Simulation summary

With r²SCAN, we obtain for orthorhombic inverse perovskite Sr3SiO an electron effective mass m* of 0.19 m0. Calculations on Ga6Al4AsN3P6 (space group C2) with GGA-PBEsol yield an electron effective mass m* of 0.14 m0. Calculations on MoPt2Se2S3Te (space group P1) with r2SCAN+rVV10 (remark: doubtful) yield an electron effective mass m* of 1.29 m0. Calculations on a sheet of Bi2Te3 (space group R3m) (1 layer) with r2SCAN+D3(BJ) yield an electron effective mass m* of 0.10 m0. Calculations on a two-dimensional (2D) nanosheet of CoAsO4 (space group C2/m) (2-layer slab) with r2SCAN+D3(BJ) yield an electron effective mass m* of 0.87 m0. Calculations on a two-dimensional (2D) nanosheet of CrS2 (space group R3m) (4-layer slab) with rVV10 yield an electron effective mass m* of 0.91 m0. Calculations on SnGeS2Se2 (space group P1) with SCAN yield an electron effective mass m* of 0.39 m0. Calculations on HgSb2SeSCl2 (space group Cm) with r²SCAN yield an electron effective mass m* of 0.23 m0.